{"compound": "33.5 nm As-doped Si (3×10²⁰ cm⁻³) on B-doped Si (5×10¹⁸ cm⁻³) after annealing at 1250 °C for 0.0046 s with 5 times the interstitial concentration", "method": "VASP (r2SCAN) with the Fermi model", "advance of the dopant front during drive-in [nm]": 8.24, "sheet resistance Rs [Ω/sq]": 170, "slope of the dopant profile at the junction [nm/decade]": 1.68, "active dopant concentration at the surface [10¹⁹ cm⁻³]": 22.2}